{"compound": "MgNaAgSnS4", "space_group": "I-4, No. 82", "system": "[001] axis strained uniaxially by +2.4%", "method": "DFT-PBEsol", "calculated band gap [eV]": 1.35}
{"compound": "Zr2VN3", "space_group": "Immm, No. 71", "method": "AM05", "remark": "doubtful: it includes the strain energy of another functional's geometry", "formation energy [eV/atom]": -1.49}
{"compound": "Sc3NiIn2", "space_group": "P4/mmm, No. 123", "method": "PET-OMat-S (machine-learned potential)", "shear modulus (Hill average) [GPa]": 42.51, "Young's modulus (Hill average) [GPa]": 107.8, "elastic constant C11 [GPa]": 131.0, "elastic constant C12 [GPa]": 51.15, "elastic constant C13 [GPa]": 57.22, "elastic constant C33 [GPa]": 104.4}
{"compound": "Li2TeIBr5", "space_group": "Cm", "system": "+1% uniaxial strain along [100]", "method": "ωB97X", "calculated band gap [eV]": 6.66}
{"compound": "SiTe2", "space_group": "Ibam, No. 72", "system": "+0.75% (001) biaxial strain", "method": "vdW-DF-cx", "remark": "without LO-TO splitting", "highest zone-center phonon frequency [cm-1]": 394}
{"compound": "SiAs", "space_group": "I4mm, No. 107", "method": "DFT-HSE06", "density of states within about 0.2 eV of the Fermi level [states/eV per atom]": 0.174, "mean Fermi velocity [10⁵ m/s]": 17.43}
{"compound": "HfGe3Zr4N2", "space_group": "Fmmm, No. 69", "method": "DFT (LDA)", "calculated band gap [eV]": 0.00}
{"compound": "ZnAl6SiN8", "space_group": "P-42m, No. 111", "system": "constrained to the ZnGa6SiN8 lattice", "method": "DFT-HSE06", "calculated band gap [eV]": 3.73}
{"compound": "Ag3SF", "space_group": "R3, No. 146", "method": "DFT-r2SCAN", "remark": "doubtful", "static dielectric constant": 12.1}
{"compound": "ordered Ca2PCl0.5I0.5", "space_group": "R-3m, No. 166", "method": "r2SCAN+D3(BJ)-ATM", "remark": "without LO-TO splitting", "highest zone-center phonon frequency [cm-1]": 323}
{"compound": "RuCoPbO6", "space_group": "P312, No. 149", "system": "at 2 GPa", "method": "HSEsol", "net magnetic moment [μB/atom]": 0.33}
{"compound": "Sn2As2Te5", "space_group": "P-3m1, No. 164", "system": "-1% (0001) biaxial strain", "method": "r2SCAN+rVV10", "strain normal to the (0001) plane [%]": 1.193}
{"compound": "RuAl3", "space_group": "P4/nmm, No. 129", "method": "DFT-r2SCAN", "density [g/cm³]": 5.302, "mean distance to the nearest neighbour [Å]": 2.621, "lattice constant a [Å]": 3.231, "lattice constant c [Å]": 10.92, "mean distance from the Ru site to its 12 nearest neighbours [Å]": 2.749}
{"compound": "TiTaW2Si2", "space_group": "Fmm2, No. 42", "method": "AM05", "remark": "doubtful: it includes the strain energy of another functional's geometry", "formation energy [eV/atom]": -0.50}
{"compound": "NaAlPH", "space_group": "P63mc, No. 186", "system": "at 10 GPa", "method": "DFT (LDA)", "volume [Å³/atom]": 13.8}
{"compound": "LiSO3F", "space_group": "C2/m", "system": "+1.5% biaxial strain in the (001) plane", "method": "rVV10", "remark": "without LO-TO splitting", "highest zone-center phonon frequency [cm-1]": 1261}
{"compound": "LaPd2Sb", "space_group": "R-3m, No. 166", "method": "DFT-r2SCAN", "formation energy [eV/atom]": -0.93}
{"compound": "ordered In0.4Al0.6N", "space_group": "R3m, No. 160", "system": "at 5 GPa", "method": "DFT-PBEsol", "volume [Å³/atom]": 12.0}
{"compound": "HfNi6Al", "space_group": "P-6m2, No. 187", "method": "rev-vdW-DF2", "volume [Å³/atom]": 12.0}
{"compound": "Y2HfGa5", "space_group": "I4mm, No. 107", "method": "DFT (LDA)", "formation energy [eV/atom]": -0.59}
{"compound": "SrCaMgPSb", "space_group": "Cmc21, No. 36", "method": "DFT-PBEsol", "elastic Debye temperature [K]": 293.8}
{"compound": "VTaSi", "space_group": "P4/nmm, No. 129", "method": "optB88-vdW", "formation energy [eV/atom]": -0.13}
{"compound": "Sc3RuPt2", "space_group": "P4/mmm, No. 123", "method": "DFT-PBEsol", "resistivity times mean free path, ρλ (in the basal plane) [10⁻¹⁶ Ω m²]": 12.14, "resistivity times mean free path, ρλ (along c) [10⁻¹⁶ Ω m²]": 22.52, "Poisson's ratio (Hill average)": 0.335, "longitudinal speed of sound in a polycrystal [km/s]": 4.774, "transverse speed of sound in a polycrystal [km/s]": 2.380, "elastic Debye temperature [K]": 310.8}
{"compound": "Zn2HfSnO6", "space_group": "R3", "method": "DFT-HSE06", "lowest optical phonon at the zone centre (negative if imaginary) [cm⁻¹]": 113.5}